Calculated properties

Formula & Space group & Method & Formation energy [eV/atom] \\
\hline
LiMn$_2$S$_4$ & #227 & DFT (r2SCAN) & -0.98 \\
LuScO3 & R3c & DFT (r2SCAN) & -3.82 \\
monoclinic Au3AlCl6 & C2/m & r²SCAN+rVV10 & -0.87 \\
WOsB$_4$ & #51 & DFT (PBE) & -0.35 \\